Simulation summary

| Compound | Symmetry | Method | Result |
|---|---|---|---|
| Tl2Ba5I2 | Cmce | r2SCAN+rVV10 | density 5.74 g/cm³; energy above competing phases -11 meV/atom; cohesive energy 3.09 eV/atom |
| hafnium germanate | I4_1/amd | DFT-r2SCAN | density 7.52 g/cm³; energy above competing phases 20 meV/atom; cohesive energy 6.41 eV/atom |
| Nb8SnTi7La8Ba12O60 | P3m1 | DFT-r2SCAN | density 6.30 g/cm³; energy above competing phases 32 meV/atom; cohesive energy 6.60 eV/atom |
| TlRh2Lu | Fm-3m | DFT-r2SCAN | density 13.71 g/cm³; energy above competing phases 20 meV/atom; cohesive energy 4.95 eV/atom; states at Fermi level 0.24 per eV per atom |